First-principles data

Crystal, Symmetry, System, Theory, Remark, Result
Sr2Sc2O5, P4/mmm, -3% uniaxial strain along [100], DD-RSH-CAM, -, theoretical smallest direct gap 4.917 eV
MnRh5Cu2, I4/mmm, -, r²SCAN, -, lattice constant a 3.799 Å; lattice constant c 14.66 Å; density 10.93 g/cm³; mean distance to the nearest neighbour 2.627 Å; shortest distance from Rh to its first shell of neighbours 2.617 Å; longest distance from Rh to its first shell of neighbours 2.686 Å
Fe2CoAlC, P4/mmm, at 1.5 GPa, r²SCAN, doubtful, volume 10.7 Å³/atom
InGaAl5P7, R3m, +2% biaxial strain in the (0001) plane, HSE06, -, strain normal to the (0001) plane -0.995 %
Pb3Sn3Se2Te4, C2/m, -, r²SCAN, doubtful: the gap is so narrow that the bands may be inverted, mean electron mass 0.12 m_e
ordered TiTa0.5Nb2.5, P42/mmc, -, r²SCAN, -, density 8.682 g/cm³; mean distance to the nearest neighbour 2.839 Å; lattice constant a 6.564 Å; lattice constant c 6.580 Å; mean distance from the Nb site to its 8 nearest neighbours 2.845 Å
Cu4Al, P213, +2% biaxial strain in the (110) plane, PBEsol, doubtful, density of states within about 0.4 eV of the Fermi level 0.307 states/eV per atom
ordered In0.75Ga0.25P0.75Sb0.25, Cm, -3% uniaxial strain along [010], r²SCAN, -, "energy relative to the unstrained cell 6.994 meV/atom; uniaxial stress, positive in tension -2.837 GPa"
HfTi2SiC4, P3m1, -, LAK, -, mean electron mass 0.74 m_e
NaTlRuF6, F-43m, -, PBEsol, -, spin polarisation near the Fermi level -100 %; largest spin moment on one atom 1.492 μB
VTiTaGe3, Imm2, -, r²SCAN, -, volume 16.9 Å³/atom
cubic cesium lead chloride, Pm-3m, -, LDA, -, mean electron mass 0.20 m_e
ZrNiZnSi2, I-4m2, -, AM05, -, energy of formation -0.64 eV/atom
CuTaVO6, P-1, P-1 order with 33% unlike pairs, HSE06, not the ground state, theoretical band gap 3.11 eV
AgPd4Sn, F-43m, -, r²SCAN, -, theoretical band gap 0.00 eV
ordered YSc0.5In0.5N2, Fmmm, -, PBEsol, -, mean electron mass 0.26 m_e